{"compound": "Cs3B12H12I", "space_group": "R-3m", "method": "r2SCAN", "absolute value of eQV_zz/h at the iodine nucleus [MHz]": 28.7, "highest pure quadrupole resonance frequency of iodine [MHz]": 8.62}
{"compound": "C12H18O2S", "space_group": "P-1", "method": "r²SCAN+rVV10", "Vzz at the S nucleus [×10²¹ V/m²]": -25.5, "S quadrupolar asymmetry parameter ηQ": 0.59, "absolute value of eQV_zz/h at the sulfur nucleus [MHz]": 42.9, "highest pure quadrupole resonance frequency of sulfur [MHz]": 22.6}
{"compound": "Ag6LaSi2", "space_group": "P4/mmm", "method": "r2SCAN", "bare conduction-electron plasma energy Ep [eV]": 4.90, "unscreened plasma energy (minimum over polarisation directions) [eV]": 4.60, "position of the lowest plasmon resonance [eV]": 10.57, "quasi-static Q_LSPR (−ε1/ε2) at 633 nm": 0.29, "fraction of incident sunlight absorbed by an opaque specimen [%]": 36, "luminous transmittance of a 10 nm thick film [%]": 30}
{"compound": "MgWO6Te", "space_group": "R3", "method": "r²SCAN+rVV10", "effective mass of electrons in the (001) plane [mₑ]": 0.85, "effective mass of electrons along the crystallographic c axis [mₑ]": 1.2}
{"compound": "Ba5Ge2Te2", "space_group": "Cmce", "method": "HSE06", "computed direct gap Eg^dir [eV]": 0.81, "computed band gap including spin-orbit coupling [eV]": 0.79, "computed direct band gap with SOC [eV]": 0.82}
{"compound": "InAu3Ca4", "space_group": "Pmm2", "method": "r2SCAN", "CIELAB lightness L*": 80, "a* value": 3, "b* value": 14, "C* (CIELAB color)": 15}
{"compound": "BiPt9Mn2", "space_group": "P4/mmm", "method": "r2SCAN", "Mn 3d partial density of states at the Fermi level per eV per Mn atom": 0.19, "Pt 5d partial density of states at the Fermi level per eV per Pt atom": 0.67, "Bi 6s partial density of states at the Fermi level per eV per Bi atom": 0.024, "Bi 6p partial density of states at the Fermi level per eV per Bi atom": 0.18}
{"compound": "PdRhLa2P2", "space_group": "P-6m2", "method": "r2SCAN", "resistivity × MFP, worst axis [×10⁻¹⁶ Ω m²]": 471}
{"compound": "Sc8TiGa2", "space_group": "C2/m", "method": "r2SCAN", "interstitial electron count per f.u.": 0.58}
{"compound": "AlIn3N4", "space_group": "Cm", "method": "r2SCAN", "Vzz at the Al nucleus [×10²¹ V/m²]": -1.00, "Al quadrupolar asymmetry parameter ηQ": 0.56, "absolute value of eQV_zz/h at the aluminum nucleus [MHz]": 3.55, "highest pure quadrupole resonance frequency of aluminum [MHz]": 1.01}
{"compound": "Al3Ga5Ca2", "space_group": "P-4m2", "method": "r2SCAN", "resistivity × MFP, worst axis [×10⁻¹⁶ Ω m²]": 76.2}
{"compound": "CoZrSi2", "space_group": "Immm", "method": "r2SCAN", "computed band gap Eg [eV]": 0.0}